{"compound": "Ca1 Cl3 N3 Sr3 Zn2", "space_group": "Cm", "method": "PBEsol", "mean bond length at the Ca site for 3-fold coordination [Å]": 2.565, "mean bond length at the Zn site for 3-fold coordination [Å]": 2.116}